Relaxed structures from a DFT study of S on Si's site at the Frank partial of interstitial type in Si (Fd-3m)

They can include metastable forms and reference structures, such as a clean host or a free molecule. Learned potentials proposed many of the starting structures, and made any amorphous part.

The defect in the dipole's cell (SSi623), relaxed in r2SCAN:
624
Lattice="20.0514 -20.3168 -0.0005 20.2121 20.3168 -0.0013 0 0 15.3992" pbc="T T T"
Si 25.357 -12.386 0.021
Si 18.64 -9.758 0.019
Si 14.105 -9.16 0.003
Si 20.89 -9.01 0.039
Si 14.132 -6.767 0.042
Si 25.56 6.776 0.039
Si 18.801 9.023 0.038
Si 25.588 9.168 0.001
Si 21.052 9.767 0.016
Si 14.339 12.407 0.019
Si 25.373 -10.042 0.058
Si 27.659 -9.509 0.101
Si 27.657 -7.124 0.116
Si 20.917 -6.658 0.078
Si 29.924 -6.538 0.127
Si 23.197 -5.97 0.098
Si 16.364 -5.895 0.067
Si 23.239 -3.595 0.137
Si 16.381 -3.515 0.118
Si 11.803 -2.809 0.12
Si 18.657 -2.736 0.127
Si 21.031 2.749 0.126
Si 27.885 2.817 0.111
Si 23.308 3.527 0.114
Si 16.449 3.609 0.139
Si 23.327 5.906 0.064
Si 16.494 5.985 0.099
Si 9.775 6.567 0.131
Si 18.773 6.672 0.077
Si 12.039 7.15 0.118
Si 12.037 9.533 0.101
Si 14.322 10.063 0.057
Si 29.942 -4.134 0.169
Si 25.526 -2.885 0.164
Si 18.707 -0.364 0.191
Si 20.981 0.377 0.189
Si 14.164 2.9 0.168
Si 9.757 4.169 0.177
Si 25.518 -0.467 0.272
Si 14.175 0.479 0.28
Si 11.916 -0.292 0.426
Si 27.777 0.309 0.413
Si 8.306 -1.342 1.476
Si 31.394 1.365 1.472
Si 6.019 -1.138 1.601
Si 35.853 -1.949 1.747
Si 33.744 -1.121 1.679
Si 5.956 1.124 1.659
Si 33.668 1.133 1.664
Si 3.847 1.956 1.744
Si 22.097 18.345 1.735
Si 19.76 -19.147 1.763
Si 17.556 -15.988 1.838
Si 6.399 -4.776 1.841
Si 8.515 -3.639 1.841
Si 37.827 1.99 1.752
Si 31.177 3.656 1.839
Si 33.296 4.776 1.832
Si 22.142 16.003 1.836
Si 19.951 19.158 1.756
Si 24.117 -16.06 1.871
Si 19.753 -15.2 1.856
Si 13.069 -13.211 1.863
Si 26.44 -13.248 1.945
Si 19.749 -12.869 1.9
Si 15.25 -12.229 1.887
Si 21.985 -12.142 1.92
Si 15.262 -9.87 1.924
Si 10.805 -9.577 1.888
Si 17.492 -9.017 1.947
Si 10.865 -7.2 1.886
Si 33.334 -4.719 1.895
Si 35.632 -4.248 1.873
Si 6.362 4.742 1.899
Si 28.832 7.196 1.878
Si 22.201 9.028 1.945
Si 28.894 9.574 1.884
Si 24.432 9.879 1.923
Si 17.709 12.163 1.914
Si 24.444 12.238 1.886
Si 19.948 12.88 1.897
Si 26.628 13.213 1.865
Si 13.251 13.269 1.94
Si 19.947 15.21 1.856
Si 28.739 -10.433 2.029
Si 22.005 -9.806 1.961
Si 24.282 -9.179 1.985
Si 31 -7.483 2.037
Si 24.304 -6.816 2.02
Si 17.513 -6.654 1.988
Si 26.585 -6.197 2.045
Si 12.976 -6.025 1.971
Si 19.775 -5.881 2.006
Si 12.971 -3.59 2.035
Si 19.808 -3.518 2.048
Si 15.227 -2.73 2.05
Si 24.462 2.742 2.045
Si 19.88 3.531 2.047
Si 26.718 3.6 2.029
Si 19.915 5.895 2.005
Si 26.716 6.033 1.966
Si 13.106 6.214 2.046
Si 22.178 6.666 1.985
Si 15.386 6.832 2.02
Si 8.692 7.503 2.041
Si 15.41 9.196 1.984
Si 17.686 9.825 1.957
Si 10.954 10.453 2.029
Si 26.621 -3.79 2.079
Si 28.9 -3.141 2.132
Si 22.096 -2.788 2.065
Si 22.121 -0.413 2.119
Si 17.568 0.426 2.123
Si 17.593 2.802 2.066
Si 10.79 3.16 2.137
Si 13.069 3.806 2.083
Si 15.304 -0.336 2.177
Si 24.387 0.348 2.17
Si 28.81 -0.705 2.417
Si 10.877 0.722 2.426
Si 8.828 -0.069 3.339
Si 30.863 0.081 3.328
Si 5.044 -1.933 3.549
Si 32.528 -1.587 3.586
Si 7.152 1.595 3.582
Si 34.657 1.948 3.586
Si 20.768 -18.342 3.693
Si 2.89 -1.162 3.651
Si 36.851 -1.143 3.67
Si 2.853 1.152 3.671
Si 36.807 1.169 3.653
Si 18.936 18.351 3.683
Si 20.829 -15.999 3.778
Si 23.046 -15.261 3.799
Si 16.457 -15.223 3.768
Si 16.419 -12.901 3.809
Si 23.075 -12.947 3.843
Si 18.634 -12.096 3.827
Si 11.951 -10.235 3.815
Si 9.716 -6.547 3.802
Si 5.195 -4.223 3.756
Si 9.738 -4.157 3.789
Si 32.244 -3.873 3.819
Si 7.444 3.882 3.821
Si 29.948 4.164 3.786
Si 34.5 4.235 3.751
Si 29.978 6.551 3.798
Si 32.109 7.716 3.793
Si 27.748 10.234 3.812
Si 21.06 12.108 3.826
Si 27.799 12.6 3.794
Si 23.275 12.913 3.807
Si 16.619 12.959 3.841
Si 23.238 15.235 3.766
Si 16.652 15.271 3.8
Si 18.869 16.009 3.776
Si 25.354 -12.39 3.871
Si 25.369 -10.047 3.908
Si 18.64 -9.755 3.869
Si 14.106 -9.16 3.853
Si 20.891 -9.009 3.889
Si 14.131 -6.767 3.892
Si 20.916 -6.658 3.928
Si 23.196 -5.971 3.948
Si 16.364 -5.895 3.917
Si 23.327 5.907 3.914
Si 16.493 5.986 3.949
Si 18.773 6.673 3.926
Si 25.561 6.777 3.888
Si 18.801 9.025 3.886
Si 25.588 9.168 3.851
Si 21.052 9.767 3.866
Si 14.321 10.062 3.906
Si 14.338 12.406 3.867
Si 27.654 -9.517 3.951
Si 27.65 -7.135 3.966
Si 29.914 -6.553 3.978
Si 29.931 -4.156 4.021
Si 23.238 -3.595 3.987
Si 16.38 -3.515 3.967
Si 25.524 -2.886 4.014
Si 11.803 -2.81 3.97
Si 18.657 -2.736 3.977
Si 18.707 -0.364 4.039
Si 20.981 0.378 4.037
Si 21.031 2.75 3.975
Si 27.884 2.819 3.964
Si 14.163 2.9 4.017
Si 23.308 3.527 3.963
Si 16.449 3.609 3.989
Si 9.756 4.168 4.027
Si 9.774 6.566 3.981
Si 12.039 7.149 3.968
Si 12.036 9.532 3.95
Si 25.511 -0.467 4.124
Si 14.175 0.479 4.13
Si 11.916 -0.292 4.275
Si 27.768 0.306 4.266
Si 8.305 -1.343 5.326
Si 31.384 1.353 5.318
Si 6.018 -1.139 5.452
Si 33.737 -1.112 5.51
Si 5.952 1.123 5.514
Si 33.668 1.149 5.478
Si 19.746 -19.148 5.608
Si 35.844 -1.947 5.589
Si 3.841 1.955 5.601
Si 37.812 1.983 5.587
Si 22.095 18.346 5.584
Si 19.948 19.158 5.603
Si 24.115 -16.062 5.721
Si 17.554 -15.991 5.687
Si 19.75 -15.201 5.706
Si 13.066 -13.206 5.718
Si 19.746 -12.87 5.749
Si 15.249 -12.227 5.738
Si 10.806 -9.579 5.742
Si 10.865 -7.201 5.738
Si 6.398 -4.777 5.691
Si 33.332 -4.732 5.744
Si 35.627 -4.247 5.718
Si 8.514 -3.64 5.691
Si 31.176 3.648 5.684
Si 6.36 4.741 5.749
Si 33.291 4.784 5.682
Si 28.829 7.205 5.733
Si 28.892 9.58 5.739
Si 24.444 12.238 5.736
Si 19.947 12.88 5.747
Si 26.629 13.211 5.716
Si 19.947 15.212 5.704
Si 22.141 16.003 5.686
Si 26.439 -13.25 5.795
Si 21.982 -12.143 5.77
Si 15.262 -9.869 5.776
Si 22.004 -9.808 5.811
Si 24.28 -9.182 5.835
Si 17.492 -9.016 5.797
Si 17.513 -6.654 5.838
Si 12.977 -6.027 5.821
Si 26.715 6.034 5.817
Si 22.178 6.666 5.835
Si 22.201 9.028 5.795
Si 15.41 9.197 5.834
Si 17.687 9.82 5.81
Si 24.432 9.88 5.773
Si 17.711 12.155 5.768
Si 13.251 13.26 5.792
Si 28.737 -10.436 5.879
Si 30.998 -7.488 5.887
Si 24.302 -6.818 5.87
Si 26.582 -6.201 5.894
Si 19.775 -5.881 5.856
Si 26.617 -3.794 5.929
Si 12.971 -3.591 5.885
Si 19.808 -3.518 5.898
Si 22.094 -2.788 5.915
Si 15.228 -2.731 5.9
Si 24.459 2.742 5.895
Si 17.593 2.802 5.916
Si 19.879 3.532 5.896
Si 26.715 3.601 5.878
Si 13.069 3.806 5.933
Si 19.914 5.897 5.855
Si 13.106 6.214 5.896
Si 15.386 6.833 5.87
Si 8.691 7.501 5.891
Si 10.952 10.449 5.879
Si 28.894 -3.149 5.98
Si 22.116 -0.413 5.969
Si 15.304 -0.336 6.027
Si 24.379 0.349 6.02
Si 17.568 0.426 5.972
Si 10.791 3.16 5.987
Si 28.801 -0.713 6.264
Si 10.88 0.721 6.275
Si 8.831 -0.07 7.187
Si 30.85 0.074 7.174
Si 5.042 -1.933 7.398
Si 32.523 -1.59 7.418
Si 7.159 1.595 7.429
Si 34.654 1.945 7.417
Si 20.743 -18.343 7.545
Si 2.887 -1.161 7.5
Si 36.851 -1.143 7.508
Si 2.834 1.153 7.524
Si 36.803 1.169 7.499
Si 18.936 18.352 7.531
Si 20.826 -16.001 7.627
Si 23.044 -15.263 7.649
Si 16.455 -15.223 7.615
Si 5.194 -4.223 7.606
Si 9.739 -4.157 7.639
Si 29.946 4.163 7.629
Si 34.499 4.233 7.597
Si 29.978 6.55 7.649
Si 32.107 7.714 7.649
Si 27.799 12.601 7.646
Si 23.236 15.236 7.617
Si 16.651 15.271 7.643
Si 18.868 16.009 7.624
Si 16.418 -12.901 7.658
Si 23.072 -12.949 7.692
Si 25.353 -12.391 7.721
Si 18.634 -12.097 7.677
Si 11.951 -10.237 7.67
Si 18.64 -9.756 7.719
Si 14.106 -9.161 7.705
Si 20.89 -9.009 7.739
Si 14.131 -6.768 7.744
Si 9.716 -6.547 7.654
Si 32.244 -3.875 7.665
Si 7.444 3.882 7.67
Si 25.56 6.777 7.739
Si 18.801 9.025 7.74
Si 25.588 9.169 7.701
Si 21.052 9.768 7.717
Si 27.747 10.236 7.667
Si 21.06 12.109 7.675
Si 14.337 12.407 7.72
Si 23.275 12.914 7.658
Si 16.618 12.959 7.69
Si 25.368 -10.048 7.758
Si 27.653 -9.518 7.801
Si 27.649 -7.136 7.816
Si 20.916 -6.658 7.778
Si 29.913 -6.554 7.827
Si 23.195 -5.971 7.798
Si 16.364 -5.896 7.767
Si 23.237 -3.596 7.837
Si 16.38 -3.515 7.818
Si 11.803 -2.81 7.82
Si 18.656 -2.736 7.827
Si 21.029 2.75 7.825
Si 27.881 2.817 7.812
Si 23.306 3.527 7.813
Si 16.45 3.609 7.838
Si 23.326 5.906 7.764
Si 16.494 5.986 7.798
Si 9.775 6.566 7.831
Si 18.773 6.673 7.778
Si 12.039 7.149 7.818
Si 12.036 9.531 7.801
Si 14.321 10.063 7.758
Si 29.93 -4.158 7.869
Si 25.522 -2.886 7.863
Si 18.705 -0.364 7.89
Si 20.978 0.378 7.887
Si 14.164 2.9 7.867
Si 9.757 4.169 7.877
Si 25.503 -0.466 7.972
Si 14.176 0.478 7.98
Si 11.917 -0.292 8.126
Si 27.758 0.304 8.11
Si 8.306 -1.342 9.174
Si 31.369 1.356 9.155
Si 6.019 -1.139 9.3
Si 33.741 -1.124 9.336
Si 33.649 1.13 9.296
Si 35.85 -1.949 9.429
Si 5.957 1.123 9.358
Si 3.847 1.956 9.441
Si 37.779 1.987 9.445
Si 22.093 18.348 9.434
Si 19.723 -19.145 9.47
Si 17.551 -15.989 9.534
Si 6.399 -4.776 9.54
Si 8.515 -3.639 9.541
Si 31.171 3.65 9.531
Si 33.291 4.771 9.531
Si 22.139 16.005 9.536
Si 19.945 19.16 9.451
Si 24.117 -16.06 9.57
Si 19.75 -15.203 9.556
Si 13.068 -13.214 9.573
Si 26.44 -13.249 9.645
Si 19.745 -12.871 9.598
Si 15.249 -12.231 9.588
Si 21.982 -12.144 9.62
Si 15.261 -9.871 9.627
Si 10.805 -9.578 9.594
Si 17.491 -9.018 9.647
Si 10.866 -7.2 9.589
Si 33.333 -4.721 9.595
Si 35.63 -4.248 9.564
Si 6.362 4.742 9.599
Si 28.828 7.2 9.585
Si 22.201 9.027 9.644
Si 28.893 9.576 9.591
Si 24.432 9.879 9.623
Si 17.708 12.163 9.622
Si 24.444 12.238 9.586
Si 19.947 12.881 9.597
Si 26.628 13.213 9.566
Si 13.25 13.268 9.645
Si 19.944 15.212 9.553
Si 28.738 -10.434 9.729
Si 22.003 -9.808 9.661
Si 24.28 -9.181 9.685
Si 30.999 -7.485 9.736
Si 24.302 -6.818 9.72
Si 17.512 -6.655 9.689
Si 26.583 -6.199 9.744
Si 12.977 -6.025 9.672
Si 19.774 -5.882 9.707
Si 12.972 -3.59 9.736
Si 19.807 -3.518 9.748
Si 15.228 -2.73 9.75
Si 24.456 2.741 9.744
Si 19.879 3.531 9.747
Si 26.711 3.601 9.725
Si 19.915 5.895 9.705
Si 26.714 6.033 9.667
Si 13.106 6.214 9.746
Si 22.178 6.665 9.685
Si 15.387 6.832 9.72
Si 8.692 7.502 9.741
Si 15.41 9.196 9.684
Si 17.686 9.826 9.662
Si 10.953 10.451 9.729
Si 26.617 -3.792 9.779
Si 28.896 -3.147 9.827
Si 22.094 -2.789 9.765
Si 22.114 -0.413 9.82
Si 17.568 0.426 9.823
Si 17.593 2.802 9.766
Si 10.791 3.16 9.837
Si 13.069 3.806 9.783
Si 15.304 -0.336 9.877
Si 24.376 0.348 9.87
Si 28.791 -0.71 10.106
Si 10.879 0.721 10.126
Si 8.829 -0.069 11.036
Si 30.856 0.075 11.01
Si 5.044 -1.933 11.247
Si 34.636 1.922 11.223
Si 32.54 -1.557 11.261
Si 2.89 -1.161 11.348
Si 36.858 -1.151 11.348
Si 7.156 1.596 11.278
Si 20.765 -18.341 11.383
Si 2.85 1.153 11.365
Si 36.793 1.155 11.374
Si 18.945 18.349 11.383
Si 20.831 -15.998 11.475
Si 23.048 -15.259 11.498
Si 16.454 -15.242 11.469
Si 16.411 -12.914 11.509
Si 23.076 -12.945 11.542
Si 18.629 -12.106 11.527
Si 11.951 -10.238 11.52
Si 9.715 -6.545 11.503
Si 5.194 -4.223 11.456
Si 9.739 -4.155 11.489
Si 32.257 -3.852 11.524
Si 7.444 3.882 11.52
Si 29.939 4.156 11.475
Si 34.488 4.21 11.453
Si 29.975 6.545 11.502
Si 32.105 7.712 11.498
Si 27.746 10.237 11.516
Si 21.061 12.108 11.524
Si 27.799 12.602 11.495
Si 23.275 12.913 11.507
Si 16.616 12.972 11.546
Si 23.237 15.236 11.465
Si 16.645 15.291 11.502
Si 18.868 16.008 11.475
Si 25.357 -12.387 11.57
Si 25.372 -10.043 11.607
Si 18.637 -9.762 11.569
Si 14.105 -9.16 11.554
Si 20.888 -9.012 11.589
Si 14.132 -6.767 11.593
Si 20.915 -6.66 11.628
Si 23.195 -5.971 11.648
Si 16.364 -5.895 11.617
Si 23.326 5.906 11.614
Si 16.494 5.985 11.648
Si 18.773 6.672 11.627
Si 25.56 6.775 11.589
Si 18.801 9.023 11.588
Si 25.588 9.168 11.551
Si 21.052 9.767 11.566
Si 14.322 10.063 11.607
Si 14.339 12.407 11.568
Si 27.657 -9.51 11.651
Si 27.656 -7.126 11.666
Si 29.922 -6.542 11.675
Si 29.94 -4.14 11.719
Si 23.237 -3.596 11.687
Si 16.38 -3.515 11.668
Si 25.523 -2.885 11.713
Si 11.803 -2.808 11.67
Si 18.656 -2.736 11.677
Si 18.706 -0.364 11.741
Si 20.979 0.377 11.739
Si 21.031 2.749 11.676
Si 27.877 2.821 11.659
Si 14.164 2.9 11.717
Si 23.307 3.526 11.664
Si 16.45 3.609 11.689
Si 9.757 4.169 11.727
Si 9.775 6.567 11.681
Si 12.039 7.15 11.668
Si 12.037 9.533 11.651
Si 25.505 -0.466 11.82
Si 14.175 0.479 11.83
Si 11.917 -0.292 11.975
Si 27.762 0.315 11.955
Si 8.306 -1.341 13.024
Si 31.399 1.334 12.981
Si 6.018 -1.138 13.15
Si 33.72 -1.093 13.201
Si 5.956 1.124 13.209
S 33.691 1.155 13.156
Si 19.76 -19.147 13.304
Si 35.856 -1.893 13.289
Si 3.846 1.957 13.292
Si 37.828 1.988 13.282
Si 22.1 18.345 13.283
Si 19.954 19.158 13.302
Si 24.118 -16.06 13.42
Si 17.562 -15.989 13.388
Si 19.758 -15.2 13.406
Si 13.071 -13.211 13.42
Si 19.748 -12.869 13.448
Si 15.251 -12.23 13.438
Si 10.803 -9.574 13.44
Si 10.865 -7.198 13.437
Si 6.399 -4.776 13.39
Si 33.332 -4.724 13.444
Si 35.615 -4.207 13.418
Si 8.514 -3.638 13.39
Si 31.191 3.641 13.363
Si 6.362 4.743 13.448
Si 33.297 4.768 13.383
Si 28.826 7.203 13.433
Si 28.894 9.579 13.439
Si 24.444 12.238 13.435
Si 19.948 12.879 13.446
Si 26.628 13.214 13.415
Si 19.947 15.21 13.403
Si 22.142 16.003 13.385
Si 26.441 -13.247 13.494
Si 21.985 -12.141 13.47
Si 15.261 -9.871 13.475
Si 22.007 -9.805 13.511
Si 24.284 -9.176 13.534
Si 17.491 -9.018 13.497
Si 17.512 -6.655 13.538
Si 12.977 -6.023 13.521
Si 26.714 6.032 13.516
Si 22.178 6.665 13.535
Si 22.201 9.027 13.494
Si 15.411 9.196 13.534
Si 17.686 9.822 13.509
Si 24.431 9.879 13.472
Si 17.711 12.158 13.468
Si 13.254 13.264 13.492
Si 28.739 -10.431 13.579
Si 31.001 -7.48 13.586
Si 24.308 -6.812 13.569
Si 26.59 -6.19 13.594
Si 19.774 -5.882 13.556
Si 26.627 -3.78 13.628
Si 12.972 -3.589 13.585
Si 19.808 -3.518 13.598
Si 22.094 -2.789 13.615
Si 15.228 -2.73 13.6
Si 24.459 2.741 13.595
Si 17.593 2.802 13.616
Si 19.88 3.531 13.597
Si 26.714 3.6 13.579
Si 13.069 3.806 13.632
Si 19.915 5.895 13.555
Si 13.106 6.214 13.596
Si 15.387 6.832 13.57
Si 8.693 7.504 13.591
Si 10.955 10.455 13.579
Si 28.908 -3.125 13.675
Si 22.118 -0.413 13.67
Si 15.304 -0.335 13.727
Si 24.383 0.348 13.722
Si 17.568 0.426 13.673
Si 10.791 3.16 13.687
Si 28.823 -0.677 13.946
Si 10.879 0.722 13.975
Si 8.83 -0.069 14.887
Si 30.881 0.105 14.875
Si 5.044 -1.932 15.097
Si 32.543 -1.551 15.142
Si 7.157 1.596 15.128
Si 20.764 -18.34 15.237
Si 2.889 -1.161 15.2
Si 36.868 -1.155 15.229
Si 36.878 1.149 15.204
Si 2.849 1.153 15.217
Si 18.952 18.343 15.231
Si 20.832 -15.998 15.328
Si 23.049 -15.259 15.348
Si 16.459 -15.23 15.315
Si 5.194 -4.223 15.306
Si 9.738 -4.155 15.338
Si 34.754 1.934 15.259
Si 29.959 4.143 15.325
Si 34.503 4.212 15.298
Si 29.981 6.538 15.339
Si 32.105 7.715 15.344
Si 27.799 12.602 15.344
Si 23.238 15.235 15.316
Si 16.646 15.29 15.341
Si 18.872 16.004 15.324
Si 16.418 -12.906 15.358
Si 23.076 -12.945 15.392
Si 18.635 -12.1 15.377
Si 11.951 -10.236 15.363
Si 9.715 -6.545 15.352
Si 32.26 -3.852 15.357
Si 7.444 3.883 15.37
Si 27.745 10.238 15.363
Si 21.061 12.108 15.375
Si 23.275 12.913 15.357
Si 16.617 12.971 15.384
